Computed values

crystal	symmetry	theory	result
ScOI	C2/m	HSE06 hybrid DFT	theoretical smallest valence-to-conduction band separation at the same k-point 3.25 eV; theoretical band gap with SOC 2.94 eV; density ρ 4.27 g/cc; ΔE vs. competing phases -15 meV atom⁻¹
K4SnS4	P-42_1c	HSE06 hybrid DFT	theoretical smallest valence-to-conduction band separation at the same k-point 3.53 eV; theoretical band gap with SOC 3.52 eV